DFT results

Cu substituting for Co at the Σ9 (221)[1-10] symmetric tilt grain boundary in fluorite CoSi2 (one solute atom per 1.27 nm²) was studied in RPBE (remark: not checked against measurements), where its Rice-Wang change in cleavage work per impurity atom (negative when embrittling), impurity at its minimum-energy site on either cleaved surface equals -0.67 eV.

The reaction Nb-O + NH3 → Nb-NH2 + H-O of one molecule with one Nb-O bond in non-crystalline Nb2O5 (representative scissile bond of 2.05 Å, attacked Nb center 7-fold coordinated by O, departing O 2-fold by Nb with a bond angle of 110°) was studied in PBE0-D3(BJ) on r²SCAN+rVV10 geometries (remark: the same calculation in r2SCAN+rVV10 missed its lab check on reaction energies; a learned potential made the glass; other bonds change too; the search is unsure in glasses with a metal; the attacked bond doesn't fully break), where its ΔrE relative to the infinitely separated molecule and glass, negative if exoergic equals 0.21 eV.

Within r²SCAN-D4/SMD//B3LYP-D4, Si-O bond breaking by H2O, with assistance from H3PO4, in the water-solvated Si(OSiH3)2(OH)-OH cluster model of SiO2 (plus 3 explicit H2O, etchant conc. 1 M, proceeding associatively) (remark: this method missed its lab check) is found to have a G(reactant complex) − G(separated reactants) at 25 °C of 3.2 kJ mol⁻¹, a ΔG_TS1 relative to the sum of the isolated reactants (Si–O bond making, T = 25 °C) of 66.2 kJ mol⁻¹, a Gibbs free energy of the intermediate (adduct) relative to the separated reactants at 25 °C of 64.1 kJ mol⁻¹, a G(TS2) − ΣG(isolated reactants) for Si–O bond breaking with 2 H transfers at 25 °C of 71.2 kJ mol⁻¹ and a Gibbs free energy of the product complex relative to the separated reactants at 25 °C of 21.4 kJ mol⁻¹.

The band of the antisymmetric deformation of CH3 bonded to N (4 modes per cell) at the reacting site after the step O-HfCl3* + Me2NNH2 → O-HfCl2(NHNMe2)* + HCl (earlier: HfCl4 binds at O-H and loses Cl as HCl) on α-cristobalite SiO2(101) surface with 4.9 single silanol groups per nm² (computational cell 1.6 nm² in area) was studied in rev-vdW-DF2 (remark: such values missed their lab check in r2SCAN+rVV10; the product may have lower forms), where its harmonic vibrational frequency (intensity-weighted average) equals 1442 1/cm.

Within rev-vdW-DF2, NH3(ads) on Ir(100) (slab area 1.19 × 10⁻¹⁴ cm² per cell) is found to have a coverage-averaged adsorption energy at 0.8/nm², per adsorbate, negative when stable of -1.39 eV, a coverage-averaged adsorption energy at 3.4/nm², per adsorbate, negative when stable of -1.16 eV, a coverage-averaged adsorption energy at 5.0/nm², per adsorbate, negative when stable of -0.95 eV and a coverage-averaged adsorption energy at 6.7/nm², per adsorbate, negative when stable of -0.77 eV.

Within HSE06, a Si dangling bond (backed by three O) with added F near the interface of SiO2 on Si0.75Ge0.25(001) strained to Si (3.6 Å into the amorphous SiO2 from interface 2) (remark: one site in one model) is found to have a total spin moment in charge state 0 of 0.00 μB, a nearest-neighbor distance of the F atom, to Si, charge state 0 of 1.576 Å and a q_IAO(F), charge state 0 of -0.55 e.

Within HSE06 ΔSCF on r²SCAN geometries, an O atom (neighbours Ga at 1.83 Å (which has 4 O), Ga at 1.89 Å (5 O), In at 2.14 Å (5 O)) in indium gallium oxide (amorphous, 1 In per 5 Ga) (quenched sample no. 4, free of defects) (remark: not checked against measurements; a learned potential made the glass) is found to have a ΔEB(O 1s) with respect to the pristine-film O average of -0.10 eV.

An O atom (neighbours Ga at 2.02 Å (which has 5 O), In at 2.11 Å (4 O), In at 2.14 Å (5 O); 2.54 Å from the defect) at an O vacancy (charge 0; the missing O was bonded to 2 In and 2 Ga; nearest metals Ga at 1.6 Å, In at 2.0 Å, In at 2.2 Å, Ga at 2.2 Å and Zn at 3.5 Å) in amorphous InGaZnO_x (In/Ga/Zn molar ratio 2/3/1) (spectral broadening 1 eV, measured ZnO peak used as the energy calibration standard) was studied in LAK with a full core hole on r²SCAN geometries (remark: not checked against measurements; a learned potential made the glass), where its σ_peak (O K-edge absorption, 1st of 3 peaks) equals 0.90 Mb, its O K-edge XAS peak cross-section (peak 2 of 3) equals 0.60 Mb and its absolute height of the 3rd of 3 oxygen K-edge absorption peaks equals 0.41 Mb.

atomic H adsorbed on Mo(321) precovered with 1.8 PhEt per nm² (1.67 nm² cell, PhEt: ethylbenzene) was studied in RPBE//rev-vdW-DF2 (remark: the same calculation in rev-vdW-DF2 missed its lab check on clean surfaces), where its E_f [reference species: H2(g)] equals -0.37 eV.

Within r²SCAN on HSE06 geometries, a pair made of a nitrogen vacancy and carbon at the nitrogen position (VN–CN) in cubic BN (charge +1, spin 1/2, about Cs symmetry, nucleus: C with 4 B at 1.49 to 1.62 Å, part of the defect, 4.1 Å from the atom with the most spin) (remark: in a test radical the isotropic part was over 25% off the all-electron value) is found to have a ¹³C Fermi contact term a of 3.02 MHz and an anisotropic ¹³C HFC A_aniso (A∥ = A_iso + 2A_aniso) of 5.09 MHz.

inward migration of H at the NiAl(100) surface with Al termination (H coverage 1.5 atoms/nm², from the most stable surface site to the most stable subsurface site up to 2.15 Å deep, tunneling neglected) was studied in BEEF-vdW + harmonic transition-state theory on rescaled rev-vdW-DF2 geometries and vibrations (remark: not checked against measurements), where its log₁₀(k/s⁻¹) at 200 °C equals -3.6, its log₁₀(k/s⁻¹) at 300 °C equals -0.8 and its log₁₀(k/s⁻¹) at 400 °C equals 1.3.

Within r²SCAN ΔSCF on r²SCAN+rVV10 geometries, a C atom (bonded to 3 H and N; one of 4 alike) of intact adsorbed SiMe2(NMe2)2 on bare β-Ga2O3(010) (coverage 0.73 per nm²) (remark: its lab check passed, but had no case like this; the surface is metastable, as it has a lower form; at best metastable, as a reacted form is lower) is found to have a C 1s binding energy (referenced to the vacuum level of the adsorbate-free surface, calibrated to one measured line) of 292.04 eV.

Within RPBE//rev-vdW-DF2, the dissociation of AlH(CH3)2* into AlH(CH3)* and CH3* on the Al/Rh-terminated RhAl(110) surface precovered with 15.8 Rh atoms per nm² (slab area 1.01 × 10⁻¹⁴ cm² per cell) (remark: the barrier may be far too high, as the top wasn't joined to the reactant; no saddle, as the path falls straight to the products) is found to have an energy of the highest point on the proposed path relative to the gas-phase reactant of -1.87 eV.

Within r²SCAN, sodium at the silicon position (NaSi) in zircon-type ZrSiO4 (remark: this charge state isn't settled) is found to have a nearest-neighbour Na–O distance, charge state +3 of 2.17 Å, a Δr(Na) from the lattice site, q = +3 of 1.72 Å, a nearest-neighbour Na–O distance, charge state +2 of 2.02 Å, a Δr(Na) from the lattice site, q = +2 of 1.76 Å, a nearest-neighbour Na–O distance, charge state +1 of 2.00 Å and a Δr(Na) from the lattice site, q = +1 of 1.64 Å.

The adsorbed product of the step OH* + aniline → NHPh* + H2O on hydroxylated hexagonal La2O3(0001), with 10.0 OH per nm² (coverage 0.83 per nm²) was studied in r²SCAN on r²SCAN+rVV10 geometries (remark: one of several forms of this termination; the surface is metastable, as it has a lower form; the product may have lower forms), where its vacuum level with the adsorbate relative to that of the adsorbate-free surface equals 0.39 eV.

Be on Si's site in 4H-SiC in P63mc (4H polytype, charge -2, C3v symmetry, local vibrational mode: the highest of 3, mostly of atoms other than the defect's Be, in a phonon gap) was studied in RPBE at r²SCAN's lattice (remark: its lab check passed, but had no case like this), where its harmonic vibrational frequency equals 693 1/cm.